Task: estimate the r2SCAN ΔSCF on r2SCAN+rVV10 geometries result for a C atom (in C2H4; bonded to 2 H and C, and to Si of the surface) of reacted C2H4 (inserted into a surface Si-O bond) on SiO₂ (amorphous, dried, strained and exposed Si, free OH: 1.4/nm²) (adsorbed at a surface density of 0.69 × 10¹⁴ per cm²) (remark: its lab check passed, but had no case like this; one small patch, and a learned potential made the glass; the surface is metastable, as it has a lower form; other products may be lower).
Answer: BE(C 1s) relative to E_vac of the surface prior to adsorption (single-line experimental calibration) 290.39 eV